Computed values

With RPBE//rev-vdW-DF2, we obtain for the CCHCHCHCC adsorbate on Ru(0001) (remark: the same calculation in rev-vdW-DF2 missed its lab check) a ΔEf [CH4(g)/H2(g) reference] of 7.75 eV. With optB88-vdW//rev-vdW-DF2, we obtain for the CH3C(CH)CH2 adsorbate on Mo(321) (remark: the same calculation in rev-vdW-DF2 missed its lab check) a ΔEf [CH4(g)/H2(g) reference] of 2.00 eV. With DFT (r2SCAN), we obtain for self-trapped holes (a peroxide at charge +2) in amorphous InGaZnO4 of low density (4.75 g/cm³) (on atoms within a few Å of an O site at the top of the valence band, originally bonded to Zn at 1.85 Å, Zn at 1.91 Å, In at 2.08 Å, Fermi level at the conduction band minimum, against the perfect film) (remark: a learned potential made the glass; not checked against measurements, and a related check on crystals missed; a single hole may be bound too weakly; one site in one model; includes a lasting rearrangement of the glass; the holes would rather be in the valence band) an energy of formation for charge state +1 of 1.89 eV.